DFT results

In₅Ga₃P₈ (R3m), Al on the Ga site (site 1 of 3), doped with 11.1% aluminum | HSE06 hybrid DFT | lattice constant a 4.056 Å | lattice constant c 79.77 Å | mean distance from the doped site to its 4 nearest neighbours 2.424 Å | change in volume per atom -0.025 %
MgNi2Sb (Fm-3m) | r2SCAN meta-GGA | lattice constant a 6.111 Å | density 7.667 g/cm³ | mean distance to the nearest neighbour 2.646 Å | shortest distance between two atoms 2.646 Å [observed: a = 6.06 Å (Cu2AlMn type (L21))]
Ti₆IrPd (Pm3̄), Cu on the Ir site, site fraction 1/4 | r2SCAN meta-GGA | lattice constant a 5.017 Å | mean distance from the doped site to its 12 nearest neighbours 2.817 Å | change in volume per atom -0.013 %
La₂C₂O (C2/c) | DFT (PBEsol) | lattice constant a 13.64 Å | lattice constant b 4.290 Å | lattice constant c 6.675 Å | density 5.713 g/cm³ | mean distance to the nearest neighbour 2.007 Å | β of the conventional cell 108.9 °
D019 Mg3Y (P63/mmc), Al substituting for Mg, 1 in 18 | r2SCAN meta-GGA | lattice constant a 6.646 Å | lattice constant c 5.128 Å | mean distance from the doped site to its 12 nearest neighbours 3.231 Å | change in volume per atom -1.700 %
Sc₄C₂SbTe (P6̄m2) | r2SCAN meta-GGA | lattice constant a 3.495 Å | lattice constant c 13.70 Å | density 5.192 g/cm³ | mean distance to the nearest neighbour 2.508 Å | shortest distance between two atoms 2.337 Å
SiS₂ (silicon disulfide) (P2₁/c), Cd on the Si site, site fraction 1/12 | r2SCAN+D3(BJ) | lattice constant a 6.769 Å | lattice constant b 7.475 Å | lattice constant c 6.021 Å | mean distance from the doped site to its 4 nearest neighbours 2.673 Å | change in volume per atom 4.731 %
L12-ordered Fe₃Pt, Zn on the Pt site, doped with 25% zinc | DFT (PBEsol) | lattice constant a 3.653 Å | mean distance from the doped site to its 12 nearest neighbours 2.562 Å | change in volume per atom -1.638 %
PbSnSSe (Cm), Br on the S site (site 1 of 2), site fraction 1/9 | r2SCAN meta-GGA | lattice constant a 7.510 Å | lattice constant b 12.76 Å | lattice constant c 7.462 Å | mean distance from the doped site to its 6 nearest neighbours 3.211 Å | change in volume per atom 1.173 %
In3Al2PSb4 (R3m), Sn substituting for Sb (site 2 of 4), 1 in 16 | r2SCAN meta-GGA | lattice constant a 4.424 Å | lattice constant c 54.57 Å | mean distance from the doped site to its 4 nearest neighbours 2.775 Å | change in volume per atom -0.106 %
NbW₆Mo (P4/mmm) | r2SCAN meta-GGA | lattice constant a 4.498 Å | lattice constant c 6.362 Å
Zr₂PdAl (P4/mmm) | r2SCAN meta-GGA | lattice constant a 3.043 Å | lattice constant c 8.033 Å | density 7.054 g/cm³ | mean distance to the nearest neighbour 2.929 Å | shortest distance between two atoms 2.914 Å
Zn2InPN4 (Pmn21), Hg substituting for In, 1 in 4 | r2SCAN meta-GGA | lattice constant a 6.440 Å | lattice constant b 5.485 Å | lattice constant c 5.245 Å | mean distance from the doped site to its 4 nearest neighbours 2.280 Å | change in volume per atom 0.631 %
BeCd₄Se₅ (I4̄), As on the Se site (next to 4 Cd), site fraction 1/15 | r2SCAN meta-GGA | lattice constant a 9.386 Å | lattice constant c 5.899 Å | mean distance from the doped site to its 4 nearest neighbours 2.607 Å | change in volume per atom 0.040 %
LaZn₂In (Pmma) | r2SCAN meta-GGA | lattice constant a 5.372 Å | lattice constant b 4.276 Å | lattice constant c 7.764 Å | density 7.160 g/cm³ | mean distance to the nearest neighbour 2.804 Å | mean distance from In to its 4 nearest neighbours 2.902 Å
AgHS (Ama2), P on the S site, site fraction 1/8 | r2SCAN meta-GGA | lattice constant a 6.117 Å | lattice constant b 6.025 Å | lattice constant c 5.762 Å | mean distance from the doped site to its nearest neighbour 1.417 Å | change in volume per atom -0.779 %
AlZn7S5Te3 (P1), middle pair | DFT (PBEsol) | lattice constant a 7.931 Å | lattice constant b 7.928 Å | lattice constant c 13.67 Å | shortest distance between the two Al atoms 4.826 Å
Rb₃NiF₇ (P4/mbm), O on the F site (6-fold site), site fraction 1/28 | r2SCAN meta-GGA | lattice constant a 7.938 Å | lattice constant c 5.852 Å | mean distance from the doped site to its 6 nearest neighbours 3.040 Å | change in volume per atom 0.504 %
TiCoSi (P6̄2m), Pt on the Si site (next to 3 Co and 6 Ti), site fraction 1/9 | r2SCAN meta-GGA | lattice constant a 6.129 Å | lattice constant c 3.571 Å | mean distance from the doped site to its 9 nearest neighbours 2.556 Å | change in volume per atom 1.568 %
MnCo₃ (R3̄m) | DFT (PBEsol) (remark: doubtful) | lattice constant a 4.896 Å | lattice constant c 17.77 Å | density 9.386 g/cm³ | mean distance to the nearest neighbour 2.417 Å | shortest distance between two atoms 2.411 Å
Bi₂O₃ (bismuth(III) oxide) (Pbcn) | r2SCAN meta-GGA | lattice constant a 12.10 Å | lattice constant b 5.281 Å | lattice constant c 5.511 Å
AcOBr (actinium oxybromide) (P4/nmm) | HSE06 hybrid DFT | lattice constant a 4.287 Å | lattice constant c 7.656 Å | density 7.622 g/cm³ | mean distance to the nearest neighbour 2.784 Å | shortest distance between two atoms 2.478 Å [observed: a = 4.27, c = 7.4 Å (PbFCl type, X-ray diffraction), density = 7.89 g/cm³ (tetragonal)]
Ag₂Al₂S₃Se (C2), Na on the Ag site, site fraction 1/8 | r2SCAN meta-GGA | lattice constant a 11.87 Å | lattice constant b 5.793 Å | lattice constant c 5.897 Å | mean distance from the doped site to its 4 nearest neighbours 2.674 Å | change in volume per atom 0.818 %
MgF₂ (magnesium fluoride), (110)-oriented slab, ~10 Å thick | DFT (PBEsol) | lattice constant a 3.062 Å | lattice constant b 6.560 Å | mean distance to the nearest neighbour 1.952 Å | height between the outermost atoms 9.118 Å